Simulation summary

aqueous-phase reaction of OH⁻ with SiH(SiH3)2-SiH3 (Si cluster model) that breaks the Si-Si bond, associative pathway, 3 additional explicit waters, etchant concentration 1 mol/L | ωB97M-V/C-PCM//B3LYP-D4 (remark: this method missed its lab check) | G_rel of the product complex (25 °C, reference: infinitely separated reactants): -50.8 kJ mol⁻¹
aqueous cleavage of the Si-H bond of Si(OSiH3)(SiH3)2-H (a cluster model of silicon's native oxide) by HF with H3O⁺, 1 M pre-complexed etchant, +3 explicit H2O, associative route | ωB97M-V/SMD//B3LYP-D4 (remark: this method missed its lab check) | G_rel of the product complex (25 °C, reference: infinitely separated reactants): -63.6 kJ mol⁻¹
the aqueous cleavage of the Ge-O bond of Ge(OH)-OGeOH (a cluster model of GeO) by HF, 3 further explicit waters, etchant at 1 mol/L, associative path | ωB97M-V/C-PCM//B3LYP-D4 (remark: this method missed its lab check) | G_rel of the product complex (25 °C, reference: infinitely separated reactants): -24.7 kJ mol⁻¹
breaking of the Si-Ge bond in a cluster model of SiGe, Si(OH)2F-GeH3, on reaction with OH⁻ in the aqueous phase, associative pathway, 3 additional explicit waters, etchant concentration 1 mol/L | r2SCAN-D4/SMD//B3LYP-D4 (remark: this method missed its lab check) | G_rel of the product complex (25 °C, reference: infinitely separated reactants): -116.0 kJ mol⁻¹
breaking of the Si-Ge bond in a cluster model of SiGe, SiH2(GeH3)-GeH3, on reaction with HF2⁻ in the aqueous phase, associative pathway, 4 additional explicit waters, etchant concentration 1 mol/L | PBE0-D3(BJ)/SMD//B3LYP-D4 (remark: this method missed its lab check) | G_rel of the product complex (25 °C, reference: infinitely separated reactants): -26.2 kJ mol⁻¹
In–Sb bond cleavage in In(OH)2(H2O)-SbH2 (a cluster model of InSb) by H3PO4 in aqueous solution, explicit solvation by 3 further H2O, 1 mol dm⁻³ etchant, mechanism in which the metal first coordinates the new ligand | LC-ωPBE-D3(BJ)/SMD//B3LYP-D4 (remark: this method missed its lab check; includes the metal's uptake of water; the metal may hold too few waters) | G_rel of the product complex (25 °C, reference: infinitely separated reactants): -16.1 kJ mol⁻¹
the aqueous cleavage of the In-As bond of InCl2(H2O)-AsH2 (a cluster model of InAs) by H3PO4, 3 further explicit waters, etchant at 1 mol/L, a path on which the metal first binds the new group | ωB97M-V/SMD//B3LYP-D4 (remark: this method missed its lab check; includes the metal's uptake of water; the metal may hold too few waters) | G_rel of the product complex (25 °C, reference: infinitely separated reactants): 0.3 kJ mol⁻¹
aqueous Si-O scission with F⁻ as the etching species (SiF3-OSiH3 cluster for SiO2), associative pathway, 6 additional explicit waters, etchant concentration 1 mol/L | ωB97M-V/C-PCM//B3LYP-D4 (remark: this method missed its lab check) | G_rel of the product complex (25 °C, reference: infinitely separated reactants): -31.8 kJ mol⁻¹